1. Mg2Cd3STe4 (space group Cm), uniaxially strained by -2.4% along [010], zero transverse strain: DFT-LDA reciprocal of the direction-averaged inverse hole effective mass 0.494 m_0
2. Ta2Nb2ZrWN6 (space group P-6), in the Ta2Nb2MoWN6 lattice: DFT-LDA N(E) within ~0.4 eV of EF 0.131 states/eV per atom